r²SCAN+rVV10 predicts that SmCoC2 (space group Cc) has a density of 7.81 g/cm³, an energy above competing phases of -109 meV/atom and a states at Fermi level of 0.16 per eV per atom.